Calculated properties

When Mg₃Ti₂O₇ [Cmc2₁, No. 36] is calculated with r2SCAN meta-GGA, the ΔEf is -3.12 eV/atom. When alpha-Ta2C [P-3m1] is calculated with r2SCAN meta-GGA, the Drude plasma frequency calculated with r2SCAN is 3.85 eV, the r2SCAN resistivity of a square wire of width 8 nm at room temperature is 38.4 μΩ cm, the phonon-limited resistivity at 77 K from the Ziman formula (r2SCAN) is 1.83 μΩ cm, the Drude momentum relaxation time at room temperature calculated with r²SCAN is 23.8 fs, the r2SCAN phonon-limited TCR at room temperature is 0.408 % per K and the maximum-to-minimum directional resistivity ratio from the r²SCAN functional is 1.26.